Calculated properties

Compound, System, Theory, Remark, Result
"amorphous Si3N4 film surface with NH2 and NH site densities of 4.3 and 4.3 nm⁻², respectively", "reaction [C2H3O2]* + RuCpEt(CO)2 → [C2H3O2]Ru(C5H5)Et(CO)* + CO (RuCpEt(CO)2 = dicarbonyl(cyclopentadienyl)(ethyl)ruthenium) at a full inhibitor layer of acetic acid (bound by AcOH + NH2* → C2H3O2* + NH3; 4.3 per nm²), less one molecule per cell,, 1.16 nm² cell", r²SCAN+rVV10, an unconfirmed saddle; one patch of a glass that a learned potential made; the slab has a lower form, Bader charge of the reacting O atom at the transition state -1.21 e; Bader charge of the reacting Ru atom at the transition state 0.94 e; Bader charge of the reacting C atom at the transition state 1.02 e
a-SiO2 (4.1 OH/nm²), "reaction O-H* + Hf(MeCp)2Me(OMe) → O-Hf(MeCp)2(OMe)* + CH4 (Hf(MeCp)2Me(OMe) = methoxo(methyl)bis(methylcyclopentadienyl)hafnium) at a full inhibitor layer of bis(dimethylamino)dimethylsilane (bound by SiMe2(NMe2)2 + H* → SiC4H12N* + C2H7N; 2.1 per nm²), 1.45 nm² cell", r²SCAN+rVV10, one patch of a glass that a learned potential made; the slab has a lower form, Bader charge of the reacting O atom at the transition state -1.51 e; Bader charge of the reacting H atom at the transition state 0.41 e; Bader charge of the reacting Hf atom at the transition state 2.29 e; Bader charge of the reacting C atom at the transition state -0.47 e
a-Al2O3 (7.2 OH/nm²), "reaction O-H* + AlMe3 → O-AlMe2* + CH4 (AlMe3 = trimethylaluminium) at a full inhibitor layer of bis(dimethylamino)dimethylsilane (bound by SiMe2(NMe2)2 + H* → SiC4H12N* + C2H7N; 1.8 per nm²), 1.11 nm² cell", r²SCAN+rVV10, one patch of a glass that a learned potential made; the slab has a lower form, Bader charge of the reacting O atom at the transition state -1.57 e; Bader charge of the reacting H atom at the transition state 0.54 e; Bader charge of the reacting Al atom at the transition state 2.44 e; Bader charge of the reacting C atom at the transition state -0.59 e
a-HfO2 (6.7 OH/nm²), "reaction [C2F3O2]* + HfCp(NMe2)3 → NMe2* + [C2F3O2]Hf(C5H5)(NMe2)2* (HfCp(NMe2)3 = (cyclopentadienyl)tris(dimethylamido)hafnium) at a full inhibitor layer of CF3COOH (bound by CF3COOH + OH* → C2O2F3* + H2O; 4.2 per nm²), 1.19 nm² cell", r²SCAN+rVV10, an unconfirmed saddle; one patch of a glass that a learned potential made, Bader charge of the reacting O atom at the transition state -1.29 e; Bader charge of the reacting N atom at the transition state -1.25 e
a-TiO2 (4.1 OH/nm²), "reaction Ru(tmm)(CO)3 → Ru(tmm)(CO)2* + CO (Ru(tmm)(CO)3 = tricarbonyl(trimethylenemethane)ruthenium) at a full inhibitor layer of pyridine (bound by pyridine + H* → C5H6N*; 1.4 per nm²), less one molecule per cell,, 1.46 nm² cell", r²SCAN+rVV10, an unconfirmed saddle; one patch of a glass that a learned potential made, Bader charge of the reacting O atom at the transition state -1.17 e; Bader charge of the reacting Ru atom at the transition state 0.88 e; Bader charge of the reacting C atom at the transition state 1.15 e